First-principles data

Within r2SCAN, PtAl2 in Fm-3m (fluorite-type structure, in tension along [111], other stresses relaxed) is found to have a distance between the Pt-Al neighbours that the load stretches most (at 0% tensile strain) of 2.554 Å, a distance between the Pt-Al neighbours that the load stretches most (at 1% tensile strain) of 2.567 Å, a distance between the Pt-Al neighbours that the load stretches most (at 2.5% tensile strain) of 2.585 Å, a distance between the Pt-Al neighbours that the load stretches most (at 5% tensile strain) of 2.620 Å, a distance between the Pt-Al neighbours that the load stretches most (at 7.5% tensile strain) of 2.657 Å and a distance between the Pt-Al neighbours that the load stretches most (at 10% tensile strain) of 2.695 Å.
Within rev-vdW-DF2, H atom transfer from adsorbed C2H4 to the Si-terminated TaSi2(10-12) surface, leaving CH2CH* (remark: this method missed its lab check) is found to have an activation barrier from the adsorbed reactant of 0.71 eV and an energy of the transition state relative to the gas-phase reactant of -0.35 eV.
Within r²SCAN ΔSCF on r²SCAN+rVV10 geometries, a Cl atom (bonded to 3 Pt of the surface) of the adsorbed product of the step MoO2Cl2 → MoO2Cl* + Cl* on uncovered (111) face of platinum (coverage 0.94 per nm²) (remark: not checked against measurements; the program warned about the relaxation's electronic state; the product may have lower forms) is found to have a core-level Cl 2p3/2 binding-energy shift (relative to Cl bonded to Mo in gaseous MoO2Cl2, after adding the adsorbate-free surface's work function) of -2.37 eV, an initial-state part of the Cl 2p3/2 shift (relative to Cl bonded to Mo in gaseous MoO2Cl2, after adding the adsorbate-free surface's work function) of 1.04 eV and a final-state (screening) part of the Cl 2p3/2 shift (relative to Cl bonded to Mo in gaseous MoO2Cl2, after adding the adsorbate-free surface's work function) of -3.41 eV.
A full inhibitor layer of methoxytrimethylsilane (bound by SiMe3(OMe) + H* → SiC3H9* + CH4O) on methylated a-SiO2 (SiOCH model) with 2.8 Si-CH3 and 1.4 OH per nm² (1.45 nm² cell, 0.7 molecules per nm²) was studied in r²SCAN+rVV10 (remark: another form might fill its gaps; one patch of a glass that a learned potential made; the slab may have a lower form; this layer may not form), where its fraction of the surface covered by the molecules' van der Waals spheres equals 0.22, its diameter of the widest opening equals 9.9 Å and its mean height of the molecules' top atoms above the surface equals 3.5 Å.
Within LDA on r²SCAN+rVV10 geometries, an unsupported (100) nanosheet comprising 6 cationic layers of orthorhombic Pca21-HfO2 (polar axis c, 2×1 cell, bare) (remark: not checked against measurements) is found to have a surface energy (mean of both faces) of 1.91 J/m², an energy relative to the bulk monoclinic (P21/c) phase of 551.4 meV per cation, an energy of the crystal that it was cut from relative to the bulk monoclinic (P21/c) phase of 48.6 meV per cation and a magnitude of the difference between its faces' vacuum levels of 0.00 eV.
B substituting for one Si atom at a depth of 0.5 Å in Si-terminated tetragonal WSi2(112) was studied in RPBE on rescaled rev-vdW-DF2 geometries (remark: the same calculation in rev-vdW-DF2 missed its lab check on pure metals), where its substitution energy (B taken from gaseous BH3 minus 3/2 H2, Si returned to solid Si) equals -0.07 eV and its segregation energy (from the like site 4.4 Å deep, negative if this site is favored) equals -0.92 eV.
the O + Mg system (two neutral atoms in free space) (lowest electronic state found, relative to the separate atoms) was studied in scalar-relativistic CCSD(T) (remark: not checked against measurements; less sure, as one determinant describes the pair poorly), where its interaction energy (1.4 Å apart) equals 0.324 eV and its interaction energy (1.5 Å apart) equals -1.197 eV.
YCo2Si2 in I4/mmm was studied in r²SCAN + SOC + Boltzmann transport (remark: the same calculation in r2SCAN missed its lab check), where its phonon-limited resistivity at 673 K (along a) equals 42.7 μΩ cm, its phonon-limited resistivity at 673 K (along c) equals 20.5 μΩ cm and its phonon-limited resistivity at 673 K (averaged over directions) equals 31.4 μΩ cm.
antipolar orthorhombic (Pbca) HfO2 with Ba on 3.12% of the cation sites and compensating vacancies on 1.56% of the O sites (stress-free, one quasi-random Hf31BaO63 cell) was studied in r²SCAN+rVV10 (remark: not checked against measurements), where its shortest edge of the pseudocubic cell equals 4.995 Å, its middle edge of the pseudocubic cell equals 5.081 Å and its longest edge of the pseudocubic cell equals 5.245 Å.
Within PBEsol, randomly located carbon interstitial defects (C_i) in RuAl in Pm-3m (2.8 per 100 lattice sites) is found to have a density of 7.95 g/cm³ and a volume change from the perfect crystal with as many sites (uncertain by 0.5 points or more) of 1.9 %.
L12 Ni3Si was studied in rev-vdW-DF2, where its highest phonon frequency, without LO-TO splitting equals 342 cm-1, its zero-point energy equals 0.041 eV/atom and its vibrational entropy at 298 K per mole of formula units equals 105.7 J/(mol K).
a single F adatom on bare α-Al2O3(0001) was studied in r²SCAN+rVV10 (remark: may depend on the cell and k-mesh), where its distance to the nearest Al atom (at its lowest site) equals 1.66 Å, its height above the clean surface's outermost atom (at its lowest site) equals 2.19 Å, its Bader charge (at its lowest site) equals -0.88 e and its magnitude of its Hirshfeld spin moment (at its lowest site) equals 0.01 μB.
Within B3LYP-D4/C-PCM, the cleavage of the Si–O bond by aqueous F⁻ in the SiF3-OSi(OH)3 cluster model of SiO2 (3 further explicit waters, etchant at 1 mol/L, associative path) (remark: this method missed its lab check) is found to have a Gibbs energy rise at 25 °C (between the two points that set ωB97M-V's barrier) of 44.6 kJ/mol.
an extra Bi atom in amorphous Si3N4 (charge -1, Fermi level at mid-gap, mean over cells' lowest sites) was studied in r2SCAN (remark: not checked against measurements; a learned potential made the glass; the guest binds to a flaw of the glass in some cells), where its solution energy (against bulk Bi) equals 4.11 eV and its solution energy (against a free Bi atom) equals 1.83 eV.
the aqueous oxidation of the Si-H bond of Si(OSiH3)3-H (a cluster model of silicon's native oxide) by H2O2 with NH3 (3 further explicit waters, etchant at 1 mol/L, its parts already together, multistep oxidation) was studied in ωB97M-V/SMD//B3LYP-D4 (remark: this method missed its lab check; the change with temperature is unreliable), where its Gibbs energy barrier at 80 °C (largest rise from the reactants or any minimum reached first) equals 102.5 kJ/mol and its log10 of the Eyring rate per bond in s⁻¹ (80 °C, 1 mol/L of preassociated etchant) equals -2.3.
Within r²SCAN with a full core hole, an O atom (neighbours Zn at 1.94 Å (which has 4 O), In at 2.05 Å (5 O), In at 2.06 Å (5 O)) in a-InGaZnO4 obtained at a quenching rate of 270 K ps⁻¹ (defect-free, quenched sample 2, 1 eV broadening, energy scale calibrated to ZnO's measured peak) (remark: such values missed their lab check; a learned potential made the glass) is found to have an onset of the O K-edge absorption (where the cross-section reaches 0.25 Mb) of 531.09 eV, a centroid of the O K-edge absorption (over 528 to 548 eV) of 538.65 eV, a peak energy of the O K-edge absorption (1st of 4 peaks) of 533.1 eV, a peak energy of the O K-edge absorption (2nd of 4 peaks) of 536.3 eV, a peak energy of the O K-edge absorption (3rd of 4 peaks) of 544.9 eV and a peak energy of the O K-edge absorption (4th of 4 peaks) of 547.0 eV.
adsorbed HCl on an unsupported WSe2 monolayer (coverage 0.66 per nm², intact) was studied in rev-vdW-DF2//r²SCAN+rVV10 (remark: not checked against measurements), where its adsorption energy (negative if bound) equals -0.16 eV.
Within r²SCAN-D4//ωB97X-D3(BJ), the gas-phase dissociative ionization e⁻ + Rh(CO)(PMe3) → Rh(CO)⁺ + PMe3 + 2 e⁻ (remark: not checked against measurements) is found to have a thermochemical threshold energy at 0 K of 9.86 eV.
Interstitial He at the I2 stacking fault on (0001) in InN in P63mc (charge 0) was studied in r2SCAN, where its Bader charge of He (on the lowest site in the fault) equals -0.08 e, its distance from He to its nearest atom (on the lowest site in the fault) equals 2.211 Å, its Bader charge of He (far from the fault) equals -0.07 e, its distance from He to its nearest atom (far from the fault) equals 2.355 Å and its relaxation volume (far from the fault) equals 2.9 Å³.
Within r²SCAN+rVV10, the WN/o-ZrO2/WN stack in short circuit ((001)-oriented Pca2_1 film, N-terminated (0001) electrodes) (8 cation planes thick, NiAs-type WN strained to fit the film, abrupt single-domain model, polarization counted from cubic fluorite) (remark: not checked against measurements; the electrode is strained by up to 6.8%; an electrode reconstructed) is found to have an out-of-plane zero-field polarization of the structure in the film's middle (counted from cubic fluorite) of 76.8 μC/cm², an electric displacement field in the film's middle of 81.3 μC/cm² and an out-of-plane strain in the film's middle (relative to the bulk at the same in-plane lattice) of -1.0 %.
Ruthenium at the titanium position in TiC in Fm-3m was studied in PBEsol on r²SCAN geometries (remark: not checked against measurements), where its solution energy (against bulk Ru and bulk Ti) equals 3.14 eV.
Within RPBE//rev-vdW-DF2, CHC* on Si/Ti-terminated Ti5Si3(0001) (1.44 nm² cell) (remark: not checked against measurements; the surface itself rearranges; a forced packing, past saturation; its magnetic state may differ from rev-vdW-DF2's; the program warned about an electronic state) is found to have a mean formation energy per adsorbate (9.0 per nm², against CH4(g) and H2(g)) of 3.85 eV.
Within ωB97X-D3(BJ), the gas-phase reaction MoOCl4 + SiH(OSiH3)3 → MoH(O)Cl3 + SiCl(OSiH3)3 (second reactant: a molecular model of a hydride; surface modeled: silica) is found to have a reaction entropy at 298 K and 1 bar of 36.5 J/(mol K) and a zero-point contribution to the reaction enthalpy of -1.6 kJ/mol.
tetragonal (P42/nmc) Hf0.5Zr0.5O2 with Sc on 12.5% of the cation sites and compensating vacancies on 3.12% of the O sites (clamped to the polar phase's (001) plane at 0% biaxial strain, in its own lowest orientation, one quasi-random Hf14Zr14Sc4O62 cell) was studied in r2SCAN (remark: the same calculation in r2SCAN+rVV10 missed its lab check; the tetragonal cell is distorted, and is tetragonal only on average), where its mean static permittivity (at fixed strain) equals 36.7, its static permittivity normal to the film (at fixed strain, with its fourfold axis in the film's plane) equals 44.4, its lowest principal static permittivity (at fixed strain) equals 19.2, its middle principal static permittivity (at fixed strain) equals 35.7 and its highest principal static permittivity (at fixed strain) equals 55.3.